First-principles data

B4Ir4LaLuN2 (space group Cmmm)
functional: PET-MAD-S 1.6 (machine-learned potential)
isotropic shear modulus μ (Hill approximation): 92.04 GPa
Young's modulus (Voigt–Reuss–Hill average): 241.9 GPa
highest Gamma-point phonon wavenumber of the calculated cell: 1110 cm-1
VRH Poisson's ratio: 0.314
longitudinal sound speed in the polycrystalline material: 5.149 km s⁻¹
shear sound speed (polycrystalline): 2.682 km s⁻¹